Computed values

vacancy-ordered double perovskite WRb$_{2}$Cl$_{6}$ (Fm-3m, cubic), neutral native tungsten interstitial, 36 atoms/cell by DFT-r2SCAN (remark: doubtful: the average over energy may be far from the value at the Fermi level itself, and can even change the other way) => average DOS within approximately ±0.4 eV of the Fermi level 0.704 states/eV per atom
TiInO3 (R3c) by AM05 => computed electronic band gap 0.00 eV
TiWO$_{4}$ (Imm2, orthorhombic) by DFT-r2SCAN => average DOS within approximately ±0.2 eV of the Fermi level 0.182 states/eV per atom, DOS spin polarization near E$_{F}$ 62.25 %, largest atomic spin magnetic moment 1.082 μ_B
CaC2-type LaC$_{2}$, boron dopant on a carbon site, substitution level 1/16 by DFT-PBEsol => average DOS within approximately ±0.4 eV of the Fermi level 0.310 states/eV per atom
rutile VO2 (P42/mnm), (001) surface, 7.0 Å film by DFT-HSE06 (remark: doubtful) => net magnetic moment μ 0.20 μ_B/atom
TaPO5 (C2/c) by PBE0@PBE => computed widest gap in the density of states around E$_{F}$ 6.275 eV, computed gap between the highest occupied and lowest unoccupied levels 6.275 eV
YSc4N5 (C2/m), (100) surface, 9.3 Å film by DFT-PBE (remark: doubtful: it includes the strain energy of another functional's geometry) => surface formation energy 2.89 J/m2
Zn6S5Se (P3m1), neutral Zn vacancy (site 5 of 6), 36-atom cell by DFT-PBE => average nearest-neighbor outward relaxation at the defect site -0.151 angstrom, greatest distance moved by any host atom 0.185 angstrom
NaLi5P2 (P3m1), (11-20) surface, 6.5 Å film by DFT-HSE06 => EA 2.24 eV
Al8Se5S3 (P3m1), neutral Al vacancy (site 3 of 8), 48-atom cell, from the pure elements by PBE+D3(BJ) => E$_{form}$ 2.61 eV
SnSi3CGe3 (Cm), (010) surface, 7.7 Å film by DFT-PBE (remark: doubtful: it includes the strain energy of another functional's geometry) => surface formation energy 1.07 J/m2
Ag$_{4}$Mg$_{3}$Li (Im-3m, cubic), neutral missing silver atom, 32 atoms/cell by DFT-PBE => average DOS within approximately ±0.4 eV of the Fermi level 0.309 states/eV per atom
YScN$_{2}$ (P4/mmm, tetragonal) by vdW-DF-C09 (remark: doubtful: it includes the strain energy of another functional's geometry) => formation energy from the elements -2.24 eV/atom
ordered Hf$_{0.5}$Zr$_{0.5}$S$_{2}$ (C2/m, monoclinic), sheet, 2-layer by PBE+D3(BJ) => hole effective mass (harmonic mean over directions) 0.263 m_e
ferroelectric orthorhombic ZrO$_{2}$, (100)-oriented surface, 7.8 Å thick by DFT-PBE => IP 7.28 eV
ZnHg$_{2}$Te$_{3}$ (Imm2, orthorhombic), (010)-oriented surface, 20.6 Å thick by HSEsol => computed lowest direct bandgap 0.948 eV
Al$_{3}$Ga$_{2}$P$_{3}$As$_{2}$ (Cm, monoclinic), (010)-oriented surface, 7.8 Å thick by DFT-PBEsol => IP 5.44 eV
ordered Ge$_{0.5}$Si$_{0.5}$O$_{2}$ (I4$_{1}$md, tetragonal), (110)-oriented surface, 8.6 Å thick by DFT-PBEsol => average nearest-neighbor distance 1.769 angstrom, slab thickness between the outermost nuclei 8.369 angstrom, minimum atomic pair distance r$_{min}$ 1.707 angstrom
ZnCoFeCr (F-43m, cubic) by DFT (LDA) => net magnetic moment μ 1.62 μ_B/atom
Ge18SnC5 (P31m) by PBE+D3 => average DOS within approximately ±0.4 eV of the Fermi level 0.143 states/eV per atom
WTaSTe3 (Pm) by DFT-PBE (remark: doubtful: it relaxed to a cell whose proportions differ from the given one's by over 8%) => average DOS within approximately ±0.4 eV of the Fermi level 0.399 states/eV per atom
SnGeBr$_{2}$I$_{2}$ (P2/m, monoclinic), antimony dopant on a tin site, substitution level 1/4 by vdW-DF-C09 (remark: doubtful: it includes the strain energy of another functional's geometry) => energy of substitution 1.99 eV
fluorite-type CuAl$_{2}$, (110)-oriented surface, 8.2 Å thick by DFT-PBEsol (remark: doubtful: it includes the strain energy of another functional's geometry) => surface formation energy 1.48 J/m2
GaCuSSe (P3m1, trigonal) by PET-OMat-S (machine-learned potential) => formation energy from the elements -0.41 eV/atom